* amorphous InGaZnO4 generated with a cooling rate of 270 K/ps, O atom (bonded to 2 Ga and 1 Zn; to 2 Ga and 2 Zn without the defect; 3.54 Å from the defect) at an O vacancy (charge +2; the missing O was bonded to 1 In and 2 Zn; nearest metals Zn at 2.6 Å, Zn at 2.7 Å, In at 3.1 Å, Zn at 3.5 Å and Ga at 3.6 Å): HSE06 on r2SCAN geometries (remark: such values missed their lab check; a learned potential made the glass; includes a lasting rearrangement of the glass) C_Q(¹⁷O) 5.07 MHz